Calculated properties

Q: What does AM05 give for Cl3 Hg1 Tl1 [Pnma] (remark: it relaxed far from the starting structure)?
A: The volume is 33 Å³ per atom.